- β-trilithium antimonide, neutral vacant Sb site, 64-atom cell: PBE+D3(BJ) (remark: doubtful) total magnetization of the cell 0.239 μB, largest local spin magnetic moment μ_spin 0.002 μB
- BiSbS3, neutral Sb on the S site (next to 1 Bi and 2 Sb) in a sheet, 20-atom cell: r2SCAN meta-GGA total magnetization of the cell 1 μB, largest local spin magnetic moment μ_spin 0.139 μB
- Sn2PtS4Se2, P substituting for Se in a sheet, 1 in 6: r2SCAN meta-GGA total magnetization of the cell 1 μB, largest local spin magnetic moment μ_spin 0.298 μB
- Ge2SiN4 (space group I-42d, #122), Bi incorporated on the Ge sublattice, 1 in 8: PBE+D3 total magnetization of the cell 0.923 μB, largest local spin magnetic moment μ_spin 0.179 μB
- GeSi2N4 (space group P21/m, #11), neutral native N interstitial, 28-atom cell: DFT (PBEsol) total magnetization of the cell 1 μB, largest local spin magnetic moment μ_spin 0.291 μB
- SnSiO4 (space group P2), In substituting for Sn (site 2 of 2), 1 in 6: DFT (PBE) total magnetization of the cell 1 μB, largest local spin magnetic moment μ_spin 0.155 μB
- MoSSe (space group P-6m2), neutral S-on-Mo antisite (next to 6 Se), 24-atom cell: DFT-LDA (remark: doubtful) total magnetization of the cell 0.449 μB, largest local spin magnetic moment μ_spin 0.123 μB
- manganese aluminum oxide spinel (space group Fd-3m, #227), neutral vacant Mn site, 28-atom cell: DFT (PBEsol) (remark: doubtful: the moment doesn't fit the electron count, so bands are partly filled on this k-mesh) total magnetization of the cell 5.248 μB, largest local spin magnetic moment μ_spin 4.068 μB
- rutile-type silicon dioxide, neutral vacant Si site, under -3.6% of biaxial strain in the (001) plane, 24-atom cell: WC (remark: doubtful: the moment doesn't fit the electron count, so bands are partly filled on this k-mesh) total magnetization of the cell 3.471 μB, largest local spin magnetic moment μ_spin 0.561 μB
- HfTiO4 (space group P21212), Nb substituting for Ti, 1 in 4: optB88-vdW total magnetization of the cell 0.999 μB, largest local spin magnetic moment μ_spin 0.321 μB
- LaBN2 (space group P-1, #2), neutral vacant B site (site 1 of 3), 24-atom cell: RPBE+D3 total magnetization of the cell 1 μB, largest local spin magnetic moment μ_spin 0.217 μB
- KNaSe (space group F-43m), P substituting for Se, 1 in 8: revPBE+D3(BJ) total magnetization of the cell 1 μB, largest local spin magnetic moment μ_spin 0.317 μB
- spinel zinc gallium oxide, neutral vacant Zn site, 28-atom cell: r2SCAN meta-GGA total magnetization of the cell 2 μB, largest local spin magnetic moment μ_spin 0.443 μB
- monoclinic hafnium dioxide (space group P21/c, #14), P incorporated on the O sublattice (3-fold site), 1 in 16: optB86b-vdW total magnetization of the cell 1 μB, largest local spin magnetic moment μ_spin 0.306 μB
- 2H-SnS2 (space group P-3m1), Sb substituting for Sn, 1 in 9: PBE+D3(BJ) (remark: doubtful) total magnetization of the cell 0.479 μB, largest local spin magnetic moment μ_spin 0.072 μB
- Y2Sc3N5 (space group R-3m), neutral Sc vacancy (site 2 of 2), 30-atom cell: DFT (PBEsol) (remark: doubtful: the moment doesn't fit the electron count, so bands are partly filled on this k-mesh) total magnetization of the cell 1.59 μB, largest local spin magnetic moment μ_spin 0.141 μB
- L12 MnNi3 (space group Pm-3m, #221), neutral C interstitial, 32-atom cell: DFT (PBEsol) total magnetization of the cell 37.8 μB, largest local spin magnetic moment μ_spin 3.205 μB
- manganese(II) chromite (space group F-43m, #216), neutral vacant O site (site 1 of 2), 28-atom cell: AM05 total magnetization of the cell 24 μB, largest local spin magnetic moment μ_spin 4.466 μB
- ordered Mg0.25Zn0.75O (space group P3m1, #156), neutral vacant Mg site, under -2% of biaxial strain in the (0001) plane, 32-atom cell: DFT (PBE) (remark: doubtful: the moment doesn't fit the electron count, so bands are partly filled on this k-mesh) total magnetization of the cell 1.731 μB, largest local spin magnetic moment μ_spin 0.374 μB
- hafnium orthosilicate (space group F-43m, #216), Ga incorporated on the Si sublattice, 1 in 4: r2SCAN meta-GGA total magnetization of the cell 1 μB, largest local spin magnetic moment μ_spin 0.114 μB
- ordered Sn0.5Ge0.25Si0.25O2 (space group Cmmm, #65), neutral vacant Sn site, 24-atom cell: WC (remark: doubtful: the moment doesn't fit the electron count, so bands are partly filled on this k-mesh) total magnetization of the cell 1.023 μB, largest local spin magnetic moment μ_spin 0.306 μB
- germanium(II) sulfide, Sb incorporated on the Ge sublattice in a sheet, 12.5% Sb: DFT (PBE) (remark: doubtful: the moment doesn't fit the electron count, so bands are partly filled on this k-mesh) total magnetization of the cell 0.555 μB, largest local spin magnetic moment μ_spin 0.267 μB
- manganese(II) selenide (space group C2/m, #12), Cl incorporated on the Se sublattice, under +2% of biaxial strain in the (11-20) plane, 1 in 18: r2SCAN meta-GGA (remark: doubtful) total magnetization of the cell 0.000 μB, largest local spin magnetic moment μ_spin 4.284 μB
- proustite silver orthothioarsenite, Si incorporated on the As sublattice, 1 in 4: DFT (PBEsol) total magnetization of the cell 0.916 μB, largest local spin magnetic moment μ_spin 0.114 μB
- CuAu-ordered InGaSb2 (space group P-4m2), neutral Ga vacancy, 32-atom cell: r2SCAN+D4 (remark: doubtful: the moment doesn't fit the electron count, so bands are partly filled on this k-mesh) total magnetization of the cell 0.673 μB, largest local spin magnetic moment μ_spin 0.037 μB
- chalcopyrite BeSiAs2 (space group I-42d, #122), Ge incorporated on the As sublattice, 1 in 16: DFT (PBEsol) (remark: doubtful) total magnetization of the cell 0.178 μB, largest local spin magnetic moment μ_spin 0.038 μB
- cubic strontium titanium oxide, La incorporated on the Sr sublattice, 25% La: B3LYP (remark: doubtful) total magnetization of the cell 0.000 μB, largest local spin magnetic moment μ_spin 0.000 μB
- zinc-blende beryllium selenide, neutral H interstitial, 54-atom cell: DFT (PBEsol) (remark: doubtful: the moment doesn't fit the electron count, so bands are partly filled on this k-mesh) total magnetization of the cell 0.750 μB, largest local spin magnetic moment μ_spin 0.124 μB
- beta-Si3N4 (space group P63/m), C substituting for N (site 1 of 2), 6.25% C: PBE+D3(BJ) total magnetization of the cell 1 μB, largest local spin magnetic moment μ_spin 0.358 μB
- zirconium orthosilicate (space group F-43m, #216), Al incorporated on the Si sublattice, 1 in 4: DFT (PBEsol) total magnetization of the cell 1 μB, largest local spin magnetic moment μ_spin 0.113 μB
- indium(III) antimonide (space group P3m1, #156), Pb incorporated on the In sublattice, 1 in 18: DFT (PBE) (remark: doubtful) total magnetization of the cell 0.237 μB, largest local spin magnetic moment μ_spin 0.050 μB
- cristobalite-type boron orthophosphate (space group I-4, #82), neutral native P interstitial, 30-atom cell: DFT-LDA total magnetization of the cell 1 μB, largest local spin magnetic moment μ_spin 0.306 μB